At the PBE+D3 level, ordered Mg0.5Zn0.5F2 (#141) (under 7.5 GPa pressure) shows a mean electron mass of 0.45 electron masses. At the PBEsol+D3(BJ) level, Cl3CsSr (#63) ((100) in-plane biaxial strain of -0.75%) (remark: doubtful: it relaxed to a cell whose proportions differ from the given one's by over 8%) shows a mean electron mass of 0.66 electron masses. At the PBE level, Fe3InO6 (#146) (remark: doubtful) shows a mean electron mass of 3.39 electron masses. At the revPBE level, ordered In0.5Al0.5Sb (#115) (under biaxial strain of +2% in the (110) plane, other dimensions fixed) (remark: doubtful: the gap is so narrow that the bands may be inverted) shows a mean electron mass of 0.03 electron masses. At the r²SCAN level, perovskite NO2SrTa (#140) ((100) in-plane biaxial strain of +1.5%) shows a mean electron mass of 0.48 electron masses. At the LAK level, Zr2SiGeO8 (Imm2) shows a mean electron mass of 0.57 electron masses. According to PBEsol, B1 AgBr ((111) in-plane biaxial strain of +0.5%) has a mean electron mass of 0.18 electron masses. When unstrained AgBr (Fm-3m) is measured, the electron mass is 0.289 m_e. According to r²SCAN+D3(BJ)-ATM, O7ScSi2Y (#5) ((001) in-plane biaxial strain of +1.2%) has a mean electron mass of 1.98 electron masses. At the PBE level, GeO3Sn (#8) (remark: doubtful) shows a mean electron mass of 0.41 electron masses. At the WC level, Na2CO3 (P63/mmc) shows a mean electron mass of 0.62 electron masses. At the optB88-vdW level, GaN (P63/mmc) shows a mean electron mass of 0.19 electron masses. Experimentally, GaN (wurtzite, P63mc) has an electron mass of 0.2 m_e (at band edge). According to r²SCAN, ordered SnS1.25Se0.75 (#160) has a mean electron mass of 0.37 electron masses. According to LDA, Al2As3Ga (#44) (under 4.5 GPa pressure) (remark: doubtful) has a mean electron mass of 0.31 electron masses. At the PBE+D3(BJ) level, AsO5V (#2) ((001) in-plane biaxial strain of +1%) (remark: doubtful) shows a mean electron mass of 5.82 electron masses. According to PBEsol, Ga2LaO6Y (#155) (under 5 GPa pressure) has a mean electron mass of 0.50 electron masses. At the PBEsol+D3(BJ) level, Ga2SeS (P63mc) (-1.5% biaxial strain in the (0001) plane) (remark: doubtful) shows a mean electron mass of 0.48 electron masses. At the PBE level, ordered SrHf0.5Ti0.5O3 (#225) (under biaxial strain of +2.4% in the (111) plane, other dimensions fixed) shows a mean electron mass of 0.68 electron masses. At the LDA level, Ge2N2O (#36) ((001) in-plane biaxial strain of +3%) shows a mean electron mass of 0.30 electron masses. At the PBE level, ordered Ba0.5Ca0.5ReH9 (#164) (ε = +3.6% along [0001], all other strain components zero) (remark: doubtful) shows a mean electron mass of 1.56 electron masses. At the GFN1-xTB (tight binding) level, AlB5N6 (#38) (under 4 GPa pressure) shows a mean electron mass of 1.12 electron masses. At the PBEsol level, Pb2LaNbO6 (Pmm2) (-3% uniaxial strain along [001], other dimensions held) shows a mean electron mass of 0.39 electron masses. At the PBEsol level, thortveitite-type As2Mg2O7 (#12) shows a mean electron mass of 0.40 electron masses. At the GFN1-xTB (tight binding) level, a 2D slab of PtSe2 (-2.4% in-plane uniaxial strain perpendicular to the shortest lattice vector) (remark: doubtful) shows a mean electron mass of 0.43 electron masses. At the PBE level, O6PbSrTi2 (#25) (+3.6% uniaxial strain parallel to [010]) (remark: doubtful) shows a mean electron mass of 0.77 electron masses.